Calculated properties

## ordered HgSe0.4Te0.6 [I-4m2]
r2SCAN results
a: 4.560 Å
unit-cell edge length c: 31.90 Å
ρ_calc: 7.729 g/cm^3
mean nearest-neighbour distance: 2.761 Å
minimum distance between any two atoms: 2.716 Å

## trirutile Bi2MgO6, Zn_Bi, 1 in every 8 substituted
r2SCAN results
a: 4.829 Å
unit-cell edge length c: 9.692 Å
average bond length at the dopant site (6 nearest neighbors): 2.034 Å
atomic volume change ΔΩ/Ω_0: -1.264 %